First-principles data

| crystal | system | method | d(As–In) at the TS (bond formed) [angstrom] | d(H–As) at the TS (bond formed) [angstrom] | TS bond length of the As–H bond that is cleaved [angstrom] | lower bound on ν‡ (imaginary mode, absolute value) [cm-1] |
|---|---|---|---|---|---|---|
| adsorbate-free InAs(110) | reaction AsH3(g) → AsH2* + H* (dissociative adsorption; AsH2 goes to the In atom and H to the As atom) at two bonded surface atoms (bare In and bare As), surface cell area 1.57 nm² | r2SCAN+rVV10 | 2.68 | 1.76 | 1.88 | 771 |